compound  case  theory  remark  result
reaction AlCl3* → AlCl2* + Cl* on Al-terminated γ-TiAl(110) precovered with 8.8 Cl per nm²  in-plane cell area 1.37 nm²  harmonic transition-state theory on rev-vdW-DF2  this method missed its lab check on clean surfaces' barriers; the layer has a lower arrangement that the search missed; the surface itself rearranges; the layer rearranges into a higher form than its reference, and a lower one may exist; the search may have missed a lower arrangement of the layer; may include a further rebuilding of the surface; the layer is metastable; only an estimate, as no saddle converged; may be too fast, as any rise to the separated fragments isn't counted  decadic logarithm of the reactive sticking coefficient at 300 °C in the absence of blocking by the layer -8.6
reaction Sc(acac)3* → Sc(CH3C(O)CHC(CH2)O)(acac)2* + H* on Al/Sc-terminated Al3Sc(111) precovered with 15.3 Al per nm²  2.03 nm² cell, acac: acetylacetonate  harmonic transition-state theory on RPBE//rev-vdW-DF2  the surface itself rearranges; the layer rearranges into a higher form than its reference, and a lower one may exist; may be too fast, as any rise to the separated fragments isn't counted  log10 of the reactive sticking probability at 300 °C -23.8
reaction PtCl2(CO)2* → PtCl2(CO)* + CO* on Si-terminated PtSi(011) (axes b < a < c) precovered with 5.7 I per nm²  in-plane cell area 1.58 nm²  harmonic transition-state theory on rev-vdW-DF2  this method missed its lab check on clean surfaces' barriers; the surface itself rearranges; the layer rearranges into a higher form than its reference, and a lower one may exist; getting through the layer probably has a higher barrier; only an estimate, as no saddle converged; may be too fast, as any rise to the separated fragments isn't counted  decadic logarithm of the reactive sticking coefficient at 300 °C in the absence of blocking by the layer -11.4
reaction Al(Me-amd)(C2H5)2* → Al(Me-amd)(C2H5)* + C2H5* on Al-terminated θ-CuAl2(001)  Me-amd: N,N'-dimethylacetamidinate  harmonic transition-state theory on rev-vdW-DF2  this method missed its lab check on barriers; the saddle has no imaginary mode on a rigid slab  log10 of the reactive sticking probability at 300 °C -0.3
loss of one F atom from adsorbed RhF6 to the Rh(111) surface, leaving RhF5* and F*, at a CH3 precoverage of 6.0 per nm²  in-plane cell area 1.01 nm²  harmonic transition-state theory on optB88-vdW//rev-vdW-DF2  the same calculation in rev-vdW-DF2 missed its lab check on clean surfaces' barriers; the search may have missed a lower arrangement of the layer; any barrier to entering the layer is left out; may be too fast, as any rise to the separated fragments isn't counted  decadic logarithm of the reactive sticking coefficient at 300 °C in the absence of blocking by the layer 0.0
reaction HI* → H* + I* on Ru(0001) precovered with 1.9 (EtCp) per nm²  in-plane cell area 1.59 nm²  harmonic transition-state theory on rev-vdW-DF2  this method missed its lab check on clean surfaces' barriers; any barrier to entering the layer is left out  decadic logarithm of the reactive sticking coefficient at 300 °C in the absence of blocking by the layer 0.0
step Ir(acac)3* → Ir(CH3C(O)CC(CH3)O)(acac)2* + H* on the (111) face of iridium precovered by 3.7 CH3 adsorbates per nm²  1.61 nm² cell, acac: acetylacetonate  harmonic transition-state theory on rev-vdW-DF2  this method missed its lab check on clean surfaces' barriers; any barrier to entering the layer is left out; may be too fast, as any rise to the separated fragments isn't counted  decadic logarithm of the reactive sticking coefficient at 300 °C in the absence of blocking by the layer -0.1
Mo(CO)6(ads) → Mo(CO)5(ads) + CO(ads) on O-covered Mo(321), initial O coverage 10.8 atoms nm⁻²  in-plane cell area 1.67 nm²  harmonic transition-state theory on RPBE//rev-vdW-DF2  the layer rearranges into a higher form than its reference, and a lower one may exist; any barrier to entering the layer is left out; may be too fast, as any rise to the separated fragments isn't counted  decadic logarithm of the reactive sticking coefficient at 300 °C in the absence of blocking by the layer -32.6
reaction Ru(Me-amd)2(CO)2* → Ru(Me-amd)2(CO)* + CO* on Al-terminated RuAl(100) precovered with 2.5 CH3 per nm²  1.61 nm² cell, Me-amd: N,N'-dimethylacetamidinate  harmonic transition-state theory on rev-vdW-DF2  this method missed its lab check on clean surfaces' barriers; the barrier may be far too high, as the path may not begin at the reactant's lowest pose; the saddle has no imaginary mode on a rigid slab; any barrier to entering the layer is left out; DFT didn't follow the whole path; may be too fast, as any rise to the separated fragments isn't counted  decadic logarithm of the reactive sticking coefficient at 300 °C in the absence of blocking by the layer 0.0
the reaction SiH2I2* → SiH2I* + I* on Si-terminated NbSi2(10-12) precovered with 5.2 I per nm²  1.53 nm² cell  harmonic transition-state theory on RPBE//rev-vdW-DF2  a lower path, on which other bonds change too, may exist  decadic logarithm of the reactive sticking coefficient at 300 °C in the absence of blocking by the layer -21.9
decomposition of AlH(CH3)2* to Al(CH3)2* + H* over aluminum-terminated Al3Ta(110) with preadsorbed bromine (7.2 atoms/nm²)  in-plane cell area 1.4 nm²  harmonic transition-state theory on rev-vdW-DF2  this method missed its lab check on clean surfaces' barriers; the layer has a lower arrangement that the search missed; the barrier may be too high, as the path starts above the reactants' lowest state; the saddle has no imaginary mode on a rigid slab; the surface itself rearranges; counts from the reactant's rearranged layer; the top may be too high, as its layer is in a higher form than the reactant's; may include a further rebuilding of the surface; any barrier to entering the layer is left out  decadic logarithm of the reactive sticking coefficient at 300 °C in the absence of blocking by the layer -5.8
the reaction WOCl4* → WCl4* + O* on Si-terminated tetragonal WSi2(112) precovered with 14.5 Si per nm²  1.24 nm² cell  harmonic transition-state theory on optB88-vdW//rev-vdW-DF2  the same calculation in rev-vdW-DF2 missed its lab check on clean surfaces' barriers; the barrier may be too high, as the path starts above the reactants' lowest state; the saddle has no imaginary mode on a rigid slab; the search may have missed a lower arrangement of the layer; further bonds break past the saddle  log10 of the reactive sticking probability at 300 °C 0.0
HCl dissociation (HCl* → Cl* + H*) on Al3Ti(110), Al terminated, at a Cl precoverage of 11.4 per nm²  in-plane cell area 1.4 nm²  harmonic transition-state theory on r²SCAN+rVV10//rev-vdW-DF2  the same calculation in rev-vdW-DF2 missed its lab check on clean surfaces' barriers; the layer has a lower arrangement that the search missed; the surface itself rearranges; counts from the reactant's rearranged layer; the top may be too high, as its layer is in a higher form than the reactant's; may include a further rebuilding of the surface  decadic logarithm of the reactive sticking coefficient at 300 °C in the absence of blocking by the layer -5.4
elementary step Ni(PF3)4* → Ni(PF3)3* + PF3* on NiSi(111) with mixed Ni/Si termination  -  harmonic transition-state theory on rev-vdW-DF2  this method missed its lab check on barriers  log10 of the reactive sticking probability at 300 °C -9.3
surface reaction SiHCl3(a) → SiHCl2(a) + Cl(a) on the Si termination of tetragonal MoSi2(112) in the presence of 8.1 preadsorbed Cl atoms per nm²  in-plane cell area 1.24 nm²  harmonic transition-state theory on rev-vdW-DF2  this method missed its lab check on clean surfaces' barriers; the layer has a lower arrangement that the search missed; the surface itself rearranges; the layer rearranges into a higher form than its reference, and a lower one may exist; may include a further rebuilding of the surface  decadic logarithm of the reactive sticking coefficient at 300 °C in the absence of blocking by the layer -25.0
reaction Ni(acac)2* → Ni(CH3C(O)CC(CH3)O)(acac)* + H* on Al/Ni-terminated NiAl(110) precovered with 1.8 CH3CH(CH2)CH3 per nm²  1.64 nm² cell, acac: acetylacetonate  harmonic transition-state theory on rev-vdW-DF2  this method missed its lab check on clean surfaces' barriers; any barrier to entering the layer is left out; may be too fast, as any rise to the separated fragments isn't counted  decadic logarithm of the reactive sticking coefficient at 300 °C in the absence of blocking by the layer -5.6